[HSE06] SrBi2Ta2O9 in Aea2, (010) surface, ending in SrO over 2 O, from the bulk band edges: ionisation energy = 4.4 eV